First-principles data

formula	symmetry	case	functional	remark	result
wurtzite-derived Mg2SbN3	Cmc21, no. 36	-0.8% strain applied along the [001] axis	PET-OMat-S (machine-learned potential)	-	total energy per atom referenced to zero strain 0.401 meV atom⁻¹; tension-positive uniaxial stress -1.163 GPa
B1 indium nitride	-	+1.5% strain applied along the [110] axis	r²SCAN+SOC	-	total energy per atom referenced to zero strain 2.438 meV atom⁻¹; tension-positive uniaxial stress 4.074 GPa
MoW2S6	Cm, no. 8	+2.4% (001) biaxial strain	GFN1-xTB (tight binding)	doubtful: it relaxed to a cell whose proportions differ from the given one's by over 8%	total energy per atom referenced to zero strain 7.704 meV atom⁻¹; average in-plane normal stress (+ tensile, − compressive) 2.796 GPa
cesium silver bismuth chloride double perovskite	Fm-3m, no. 225	-2.4% (001) biaxial strain	r²SCAN+D3(BJ)-ATM	-	total energy per atom referenced to zero strain 7.055 meV atom⁻¹; average in-plane normal stress (+ tensile, − compressive) -1.633 GPa
RhRbCs2Cl6	Fm-3m, no. 225	+3% shear deformation between [110] and [001]	DFT (PBEsol)	-	total energy per atom referenced to zero strain 0.260 meV atom⁻¹; shearing stress (τ) 0.089 GPa
rutile germanium dioxide	P42/mnm, no. 136	+2% strain applied along the [001] axis	SG4	-	total energy per atom referenced to zero strain 4.476 meV atom⁻¹; tension-positive uniaxial stress 7.662 GPa
ordered In0.5Al0.5P	P-4m2, no. 115	+1% (110) biaxial strain	r2SCAN meta-GGA	-	total energy per atom referenced to zero strain 1.593 meV atom⁻¹; average in-plane normal stress (+ tensile, − compressive) 1.113 GPa
NbRb2CsSe3Te	Cm, no. 8	+3% strain applied along the [010] axis	r²SCAN+SOC	-	total energy per atom referenced to zero strain 1.475 meV atom⁻¹; tension-positive uniaxial stress 0.374 GPa
chalcopyrite magnesium germanium phosphide	-	+0.75% shear deformation between [100] and [001]	DFT (PBEsol)	-	total energy per atom referenced to zero strain 0.172 meV atom⁻¹; shearing stress (τ) 0.335 GPa
tin dioxide (SnO2)	Pbca, no. 61	+1% (001) biaxial strain	rigid-ion Morse (force field)	-	total energy per atom referenced to zero strain 2.289 meV atom⁻¹; average in-plane normal stress (+ tensile, − compressive) 3.233 GPa
Al2Ru	I4/mmm, no. 139	-1.5% strain applied along the [110] axis	HSE06 hybrid DFT	-	total energy per atom referenced to zero strain 3.221 meV atom⁻¹; tension-positive uniaxial stress -5.083 GPa
Au3Na2KSbP	R3m, no. 160	-1.6% (0001) biaxial strain	r2SCAN meta-GGA	-	total energy per atom referenced to zero strain 2.254 meV atom⁻¹; average in-plane normal stress (+ tensile, − compressive) -0.940 GPa
ordered In0.25Ga0.75N	Amm2, no. 38	-1% (001) biaxial strain	DFT (PBEsol)	-	total energy per atom referenced to zero strain 1.942 meV atom⁻¹; average in-plane normal stress (+ tensile, − compressive) -2.230 GPa
stannite-type SnCdCu2Te4	-	ε = +1.6% along [001], all other strain components zero	r2SCAN meta-GGA	-	total energy per atom referenced to zero strain 1.561 meV atom⁻¹; tension-positive uniaxial stress 1.034 GPa
A15 niobium-tin	-	+0.8% strain applied along the [001] axis	MACE-MPA-0 (machine-learned potential)	-	total energy per atom referenced to zero strain 0.667 meV atom⁻¹; tension-positive uniaxial stress 1.410 GPa
Pd3Si2	R-3m, no. 166	+2.4% (0001) biaxial strain	MACE-MPA-0 (machine-learned potential)	-	total energy per atom referenced to zero strain 6.534 meV atom⁻¹; average in-plane normal stress (+ tensile, − compressive) 2.782 GPa
Al2BeTe3Se	P1, no. 1	-1.5% strain applied along the [100] axis	DFT-LDA	-	total energy per atom referenced to zero strain 0.801 meV atom⁻¹; tension-positive uniaxial stress -0.628 GPa
ordered YInSe2.5S0.5	Cm, no. 8	-4.5% strain applied along the [001] axis	vdW-DF3-opt2	-	total energy per atom referenced to zero strain 9.107 meV atom⁻¹; tension-positive uniaxial stress -2.096 GPa
w-BN	P63mc	-1.2% uniaxial strain along [11-20]	GFN1-xTB (tight binding)	-	total energy per atom referenced to zero strain 2.362 meV atom⁻¹; tension-positive uniaxial stress -10.77 GPa
RhCdTlCl6	P312, no. 149	+0.5% (10-10) biaxial strain	DFT (PBEsol)	-	total energy per atom referenced to zero strain 0.123 meV atom⁻¹; average in-plane normal stress (+ tensile, − compressive) 0.142 GPa
GaInZn4O7	P63/mmc, no. 194	-1.2% (11-20) biaxial strain	r2SCAN meta-GGA	-	total energy per atom referenced to zero strain 2.411 meV atom⁻¹; average in-plane normal stress (+ tensile, − compressive) -2.702 GPa
Ge2Si	I41/amd, no. 141	+2% (110) biaxial strain	Tersoff (force field)	-	total energy per atom referenced to zero strain 8.023 meV atom⁻¹; average in-plane normal stress (+ tensile, − compressive) 2.888 GPa
Al3BP3As	Pmm2, no. 25	-1% (001) biaxial strain	r2SCAN meta-GGA	-	total energy per atom referenced to zero strain 1.969 meV atom⁻¹; average in-plane normal stress (+ tensile, − compressive) -1.699 GPa
zinc oxide (ZnO)	P3m1, no. 156	-1.2% (0001) biaxial strain	DFT (PBEsol)	-	total energy per atom referenced to zero strain 2.472 meV atom⁻¹; average in-plane normal stress (+ tensile, − compressive) -2.793 GPa
L12-ordered NiPt3	-	+6.75% shear deformation between [110] and [001]	DFT (PBEsol)	doubtful	total energy per atom referenced to zero strain 23.90 meV atom⁻¹
HgCd3O4	Pmmm	+3% uniaxial strain along [010]	r2SCAN meta-GGA	-	total energy per atom referenced to zero strain 3.517 meV atom⁻¹; tension-positive uniaxial stress 2.852 GPa
AlSiP	P3m1, no. 156	-3% (0001) biaxial strain	rSCAN	-	total energy per atom referenced to zero strain 25.57 meV atom⁻¹; average in-plane normal stress (+ tensile, − compressive) -6.881 GPa
1T-hafnium diselenide	-	-0.5% strain applied along the [11-20] axis	PET-MAD-S 1.6+D3(BJ) (machine-learned potential)	-	total energy per atom referenced to zero strain 0.220 meV atom⁻¹; tension-positive uniaxial stress -0.566 GPa
Al2AsSb	P3m1	-1.2% biaxial strain in the (10-10) plane	DFT-LDA	-	total energy per atom referenced to zero strain 3.059 meV atom⁻¹; average in-plane normal stress (+ tensile, − compressive) -1.634 GPa
barium hexafluoroplumbate (BaPbF6)	R-3, no. 148	+2.25% shear deformation between [1-100] and [0001]	DFT (PBEsol)	-	total energy per atom referenced to zero strain 0.347 meV atom⁻¹; shearing stress (τ) 0.330 GPa
Hg3BeS4	I-42m, no. 121	-0.5% (001) biaxial strain	DFT (PBEsol)	-	total energy per atom referenced to zero strain 0.228 meV atom⁻¹; average in-plane normal stress (+ tensile, − compressive) -0.336 GPa
Ga2GeTe	I-42d, no. 122	+3% (001) biaxial strain	optPBE-vdW	-	total energy per atom referenced to zero strain 10.23 meV atom⁻¹; average in-plane normal stress (+ tensile, − compressive) 1.898 GPa